Q: What does the study of a defect in HSE06 (with r2SCAN+rVV10's lattice and size correction) give for the Hf_In defect in Be2InAsTe2 (Cmc21)?
A: The Hf donor level below the conduction band minimum (HSE06) is 0.80 eV and the deepest defect level from the nearest band edge (HSE06) is 0.80 eV.

Task: estimate the a hydrogen-like model (on r2SCAN's band mass) result for Hf on Al's site in ZnAl2GeN4 (Pmn21) (remark: a hydrogen-like estimate).
Answer: Hf donor level below the conduction band minimum (HSE06) 0.05 eV and deepest defect level from the nearest band edge (HSE06) 0.05 eV